Computed values

hydrogenated amorphous silicon nitride (SiN:H) with 20% H (modelled as Si44N62H26), reaction Si-N + H2S → Si-SH + H-N of one molecule with one Si-N bond, mean over 3 typical bonds | r²SCAN on r²SCAN+rVV10 geometries (remark: the same calculation in r2SCAN+rVV10 missed its lab check on reaction energies; the glass is a bond-switching model; many such bonds gave no path; at some sites the attacked bond doesn't fully break; at some sites it includes a lasting rearrangement of the glass) | reaction energy (from the free gas and the empty glass, negative if favourable) 2.50 eV
atomic Si adsorbed on Co/Si-terminated CoSi(100) precovered with 16.2 Si per nm², 1.17 nm² cell | r²SCAN+rVV10//rev-vdW-DF2 (remark: the same calculation in rev-vdW-DF2 missed its lab check on clean surfaces; the surface itself rearranges; the layer rearranges into a lower form than its reference; the layer is metastable; the slab's lower magnetic state isn't used) | formation energy (against SiH4(g) and H2(g)) -0.62 eV | change in adsorption energy from the clean surface (positive if weaker) -0.36 eV
the gas-phase dissociative ionization e⁻ + BH2(OSiMe3) → BH2⁺ + OSiMe3 + 2 e⁻ | ωB97M-V//ωB97X-D3(BJ) (remark: not checked against measurements) | thermochemical threshold energy at 0 K 14.74 eV
initially bare Mo(110), after adsorbing 28.6 H per nm², 0.84 nm² cell | r²SCAN+rVV10 (remark: a rebuilt layer, which a real surface needn't reach; this method missed its lab check on level shifts) | work function 5.12 eV | change in work function from the unmodified surface 0.46 eV
dissociation of H from adsorbed BH2OC(CF3)(CHC(CF3)(O)), leaving BHOC(CF3)(CHC(CF3)(O))* with H* also adsorbed, at Ir(111) | harmonic transition-state theory on r²SCAN+rVV10//rev-vdW-DF2 (remark: the same calculation in rev-vdW-DF2 missed its lab check on barriers; the saddle has no imaginary mode on a rigid slab; the barrier may be too low, as DFT didn't follow the whole path; the barrier may be far too high, as the path may not begin at the reactant's lowest pose) | log10 of the backward rate constant in s⁻¹ (300 °C, per site at unit coverages) 5.6 | log10 of the reaction probability per collision from the gas (300 °C) 0.0
Ge, O_Ge center, N↑ − N↓ equivalent to 0 μB at q = 0 and 1 μB at q = -1 | DD-r²SCAN (remark: it has rearranged away from the named sites) | mass-weighted displacement ΔQ between the charge states (0/-1) 2.36 amu^½ Å | largest displacement of an atom between the charge states (0/-1) 0.11 Å
bare W(110), reaction C4H7O* → C3H7* + CO* at a full inhibitor layer of butanoic acid (bound by nPrCOOH → C4H7O* + O* + ½ H2; 4.0 per nm²), 1.48 nm² cell | transition-state theory on rev-vdW-DF2//r²SCAN+rVV10 (remark: r2SCAN+rVV10 missed its lab check on layers' densities and losses; the products may lie far above their lowest places) | log10 of the reverse rate constant in s⁻¹ (250 °C) 12.4
Al2O3 on SiO2 (both amorphous), Si atom (bonded to 4 O at 1.56 to 1.79 Å; 2.8 Å from the defect's centre; 0.4 Å into the amorphous Al2O3 from the interface) at an O vacancy (charge +2; 0.6 Å into the amorphous Al2O3 from the interface) in a stack | PBEsol ΔSCF on HSE06 geometries (remark: atoms' shifts narrowly missed their lab check; one small model of the interface; the frozen core made Si's shifts 12% too large in test molecules) | core-level Si 2p binding-energy shift (relative to the same atom without the defect) 2.07 eV | initial-state part of the Si 2p shift (relative to the same atom without the defect) 2.12 eV | final-state (screening) part of the Si 2p shift (relative to the same atom without the defect) -0.05 eV
reaction 3 Rh(CH2CHCH2)3(g) + 2 Si2H6(g) → Rh3Si4(s) + 9 CH3CHCH2(g) + 3/2 H2(g) | rev-vdW-DF2 (remark: this method missed its lab check, putting depositions too far uphill) | electronic reaction energy -11.70 eV | reaction free energy with each gas at 1 bar (200 °C) -15.59 eV | reaction free energy with each gas at 1 bar (300 °C) -16.48 eV | reaction free energy with each gas at 1 bar (400 °C) -17.35 eV
δ-Al3Ni2 [P-3m1, No. 164] | RPBE (remark: not checked against measurements) | electron-phonon coupling constant λ 0.144 | transport electron-phonon coupling constant λ_tr (along a) 0.153 | transport electron-phonon coupling constant λ_tr (along c) 0.137 | logarithmic average phonon energy ω_log 25.8 meV
clean GaAs(001)-β2(2×4), reaction 2 P (top layer) → P2(g) + a dimer vacancy (desorption of a group V dimer) at the two atoms of one dimer (bare P and bare P), dimer in the top layer, surface cell of 2.55 nm² | r²SCAN+rVV10 (remark: not checked against measurements) | reaction energy (to the separated products) 3.21 eV
gas-phase reaction Hf(CH3O)3Cp + Si(NH2)4 → Hf(NHSi(NH2)3)(CH3O)2Cp + CH3OH, second reactant: a molecular model of an amino group; surface modeled: silicon nitride | PBE0-D3(BJ)//ωB97X-D3(BJ) (remark: not checked against measurements; the saddle lies below the separated products; another of the model's groups binds in the highest saddle, which may lie too low) | activation enthalpy at 298 K (from separated reactants, singlet path) -6.3 kJ/mol
isolated Be⁰–Hf⁰ atom pair, lowest-energy state found, with respect to the isolated atoms | scalar-relativistic Hartree-Fock (remark: not checked against measurements; lacks spin-orbit coupling, which matters here) | interaction energy (0.7 Å apart) 159.6 eV | interaction energy (0.8 Å apart) 99.13 eV | interaction energy (0.9 Å apart) 62.19 eV | interaction energy (1 Å apart) 39.49 eV | interaction energy (1.1 Å apart) 25.67 eV | interaction energy (1.2 Å apart) 17.31 eV
clean TiN(100), surface Ti atom (bonded to 5 N, and to N of the adsorbate; level with the adsorbate-free surface's top heavy atom; one of 2 alike) beside the adsorbed product of the step HfCp(NMe2)3 → Hf(C5H5)(NMe2)2* + NMe2*, surface concentration Γ = 0.86 nm⁻² | r²SCAN ΔSCF on r²SCAN+rVV10 geometries (remark: its lab check passed, but had no case like this; the program warned about the relaxation's electronic state; the product may have lower forms) | core-level Ti 2p3/2 binding-energy shift (relative to the substrate's own line) 0.00 eV | initial-state part of the Ti 2p3/2 shift (relative to the substrate's own line) 0.01 eV | final-state (screening) part of the Ti 2p3/2 shift (relative to the substrate's own line) -0.01 eV
the gas-phase ion-pair formation e⁻ + ZrCl3(OSiMe3) → ZrCl2(OSiMe3)⁺ (rearranged) + Cl⁻ + e⁻ | r²SCAN-D4//ωB97X-D3(BJ) (remark: not checked against measurements) | thermochemical threshold energy at 0 K 8.09 eV
the gas-phase dissociation Cu(NMe2)2 → Cu(NMe2) + NMe2 | PBE0-D3(BJ)//ωB97X-D3(BJ) (remark: not checked against measurements) | bond dissociation energy at 0 K 2.66 eV